Simulation summary

H/Si(100)-(2×1) with H-Si-Si-H dimers, etch step (*Si)2(*SiH)SnH + H(g) → (*Si)(*SiH)SnH2 + *Si• (H• breaking the Sn-Si back bond, from the Sn side; Sn in place of the reacting Si atom), 1.18 nm² cell by r2SCAN+rVV10 -> change in the cell's outward dipole (with the products adsorbed, from the surface before the step) -0.06 e Å
(101)-oriented alpha-cristobalite SiO2 with a surface concentration of 4.9 NH2/nm2, reaction N-H* + SiH2(NEt2)2 → N-SiH2(NEt2)* + HNEt2 (first ligand exchange), 1.63 nm² cell by r2SCAN+rVV10 (remark: the surface is metastable, as it has a lower form) -> change in the cell's outward dipole (after the step, with any gaseous product gone, from the surface before the step) -0.06 e Å